DFT results

Q: What does PET-OMat-S (machine-learned potential) give for a sheet of GaS (+3.6% biaxial strain in its plane)?
A: The lowest Γ-point phonon frequency excluding acoustic modes (imaginary reported as negative) is 71.50 1/cm.

Task: estimate the PBE result for SbTaO4 in #65.
Answer: lowest Γ-point phonon frequency excluding acoustic modes (imaginary reported as negative) -187.7 1/cm

Task: estimate the LDA result for SnGe in #12 (+4.5% biaxial strain parallel to (010)).
Answer: lowest Γ-point phonon frequency excluding acoustic modes (imaginary reported as negative) 42.61 1/cm

Q: What does PBEsol give for HfNiGe in F-43m?
A: The lowest Γ-point phonon frequency excluding acoustic modes (imaginary reported as negative) is 200.1 1/cm.

Q: What does r2SCAN give for Al2PAs in #156 (under uniaxial strain of +0.5% in the [11-20] direction)?
A: The lowest Γ-point phonon frequency excluding acoustic modes (imaginary reported as negative) is 52.52 1/cm, the average high-frequency dielectric constant is 7.788 and the directionally averaged long-wavelength refractive index is 2.791.

Q: What does MACE-MPA-0 (machine-learned potential) give for CdZnSe2 in P3m1?
A: The lowest Γ-point phonon frequency excluding acoustic modes (imaginary reported as negative) is 41.11 1/cm.

Q: What does MACE-MPA-0 (machine-learned potential) give for B6NP3Sb2 in #156?
A: The lowest Γ-point phonon frequency excluding acoustic modes (imaginary reported as negative) is -162.9 1/cm.

Task: estimate the rigid-ion Morse (force field) result for cuprite (Cu2O).
Answer: lowest Γ-point phonon frequency excluding acoustic modes (imaginary reported as negative) -32.34 1/cm

Task: estimate the MACE-MPA-0 (machine-learned potential) result for MgCd2O3 in #164 (+2% biaxial strain parallel to (0001)).
Answer: lowest Γ-point phonon frequency excluding acoustic modes (imaginary reported as negative) 86.49 1/cm

Task: estimate the PET-OMat-S+D3(BJ) (machine-learned potential) result for Sb2Te3 in #166 (biaxially strained by +2% in the (0001) plane, cell otherwise fixed).
Answer: lowest Γ-point phonon frequency excluding acoustic modes (imaginary reported as negative) 47.79 1/cm

Task: estimate the PBE+D3(BJ) result for PbHgSeTe in #160.
Answer: lowest Γ-point phonon frequency excluding acoustic modes (imaginary reported as negative) 13.17 1/cm

Task: estimate the SevenNet-l3i5 (machine-learned potential) result for Li2SbNbO6 in #83.
Answer: lowest Γ-point phonon frequency excluding acoustic modes (imaginary reported as negative) -188.1 1/cm

Q: What does PET-OMat-S (machine-learned potential) give for In2B2SbAs2P in #25?
A: The lowest Γ-point phonon frequency excluding acoustic modes (imaginary reported as negative) is 46.20 1/cm.

Task: estimate the PET-OMat-S (machine-learned potential) result for In5AlSb6 in #71.
Answer: lowest Γ-point phonon frequency excluding acoustic modes (imaginary reported as negative) -30.18 1/cm

Task: estimate the rigid-ion Morse (force field) result for MgZnO2 in #187.
Answer: lowest Γ-point phonon frequency excluding acoustic modes (imaginary reported as negative) 221.3 1/cm

Task: estimate the PBEsol result for MoPt in #187 (-3% biaxial strain parallel to (0001)) (remark: doubtful: differences from other cells or methods may come from unequal k-meshes, smearings or other settings).
Answer: lowest Γ-point phonon frequency excluding acoustic modes (imaginary reported as negative) 146.5 1/cm